With r²SCAN+rVV10, we obtain for the (10-17) surface of Ag2ReCl6 (space group R-3) a surface energy of 0.25 J/m2.
Calculations on Sr2Ca2Sb2O (space group I4/mmm) with r²SCAN's bands fitted to HSE06's (with spin-orbit coupling) yield a band gap of the bands used, in HSE06 with spin-orbit coupling of 1.24 eV.
Calculations on Fe5Co6Ga (space group Immm) with r2SCAN yield a largest atomic moment of 3.09 μB, a magnetisation of 2.10 T, a size of the spin polarisation at Fermi level of 56 % and a lead of parallel spins over the best other order of 198 meV per magnetic atom.
With the bands' velocities (r²SCAN, with PBEsol's spin-orbit correction), we obtain for ScHfN2 (space group R-3m) a plasma energy in r2SCAN, with any correction for spin-orbit coupling of 6.74 eV.
With HSE06, on the structure from r²SCAN+U, of the electrons alone, at long wavelengths, we obtain for Cu3MgV4O14 (space group P1) a birefringence of 0.144 and a refractive index of 1.963.
Calculations on LiNiVO4 (space group P4_322) with r²SCAN+U yield an energy of formation of -2.13 eV/atom.
With r²SCAN+rVV10, from the optical spectrum, we obtain for Pd2SnSe3 (space group P-3m1) a plasma energy of the free electrons of 3.69 eV.
Calculations on LaCrOS2 (space group Pnma) with an independent-particle absorption spectrum (r²SCAN, shifted to HSE06's gap) (remark: by direct transitions alone, 0.48 eV above the indirect gap) yield a photon energy at which absorption reaches 1 per μm of 2.53 eV.
With r²SCAN+U, we obtain for CuGaO3 (space group R-3) a largest atomic moment of 1.00 μB, a magnetisation of 0.00 T and a lead of parallel spins over the best other order of -4.8 meV per magnetic atom.
With Boltzmann equation in PET-MAD, on a structure that the potential relaxed and DFT didn't, we obtain for CaFe2O4-type SrIn2O4 (temperature: 300) a mean lattice thermal conductivity at 300 K by the Boltzmann equation in a learned potential of 7.26 W/(m K), a lattice thermal conductivity in its best direction at 300 K by the Boltzmann equation in a learned potential of 11.25 W/(m K), a lattice thermal conductivity in its worst direction at 300 K by the Boltzmann equation in a learned potential of 5.18 W/(m K), a ratio of the best direction's lattice thermal conductivity to the worst's at 300 K by the Boltzmann equation in a learned potential of 2.17, a mean lattice thermal conductivity with one isotope of each element at 300 K by the Boltzmann equation in a learned potential of 7.27 W/(m K) and a mean width of the phonons, as a share of their frequency, at 300 K by the Boltzmann equation in a learned potential of 1.96 %.
Calculations on As2Se2S (space group C2/m) with an independent-particle absorption spectrum (r²SCAN, shifted to HSE06's gap) yield a calculated height of the onset of absorption above the band gap of 0.11 eV, a birefringence at 589 nm of 1.123 and a refractive index at 589 nm of 5.12. In the lab, As2Se2S (amorphous) shows a refractive index of 2.7 (at 1550 nm).
Calculations on ordered Mg0.4Hg0.2Zn0.4Se (space group C2) (temperature: 900, bands: hse06, carriers: electrons, doping: 19) with AMSET without the carriers' screening of phonons (r²SCAN's bands fitted to HSE06's, with spin-orbit coupling) yield a Seebeck coefficient with 10¹⁹ electrons per cm³ at 900 K by AMSET of -223 μV/K, a peak power factor with electrons at 900 K by AMSET of 3.7 μW/(cm K²), a peak power factor with electrons at 900 K by AMSET along the best axis of 3.8 μW/(cm K²), a ratio of the best axis's peak power factor with electrons at 900 K by AMSET to the worst axis's at that doping of 1.0 and a peak figure of merit with electrons at 900 K for an assumed lattice of 0.27.
With r²SCAN+U, we obtain for Na4NiO4 (space group P-1) a largest atomic moment of 1.25 μB and a magnetisation of 0.20 T.
Calculations on Cd(OH)Cl (space group P6_3mc) with r²SCAN+D4 yield a shear modulus of 18 GPa and a Young's modulus of 48 GPa.
Calculations on PtSbP (space group Pbca) with HSE06+D3 yield a net moment of 0.00 μB/atom.
With r2SCAN, we obtain for Sc2SiS (space group Cmcm) a net moment of 0.00 μB/atom.
Calculations on ZrRhBi (space group F-43m) with r2SCAN yield a volume of 21.9 Å³/atom.
Calculations on Ba2Pb3O8 (space group C2/m) with a model fitted to full electron-phonon transport (PBEsol, on bands fitted to HSE06's) yield a best power factor with electrons, as a mean over directions, by a model fitted to full matrix elements of 2.6 μW/(cm K²).
With r2SCAN, we obtain for the LaAg2Zn3 (21-31) surface (space group P6/mmm) a surface energy of 1.10 J/m2.
Calculations on Ti3GeN2 (space group P6_3/mmc) with PBEsol yield a phonon-limited resistivity at 300 K along the best direction of 34.30 μΩ cm, a ratio of the highest to the lowest resistivity by direction of 1.19, a phonon-limited resistivity at 77 K by Ziman's formula of 2.73 μΩ cm, a rise of the phonon-limited resistivity with temperature at 300 K of 0.446 % per K, a Drude lifetime of the electrons at 300 K of 10.3 fs and a plasma energy in PBEsol of 3.62 eV.
With BSE on r²SCAN, we obtain for TlTiSbO6 (space group P312) a linear dichroism of the O K edge of 0.52 Mb and a depth of the O K edge's first peak under the conduction band by the Bethe-Salpeter equation of -0.1 eV.
With optB86b-vdW, we obtain for Y2GaGe2 (space group Immm) a volume of 21.3 Å³/atom.
With HSE06, we obtain for SrPa2O6 (space group P-3m1) a calculated band gap of 4.89 eV.
With r²SCAN, with a whole hole, we obtain for enargite-type Cu3PS4 (element: S, hole: whole) a first inflection of the S K edge with a whole hole of 2471.3 eV, a first peak of the S K edge with a whole hole of 2471.8 eV, a cross-section at the first peak of the S K edge with a whole hole of 0.156 Mb and a tallest peak of the S K edge with a whole hole of 2471.8 eV.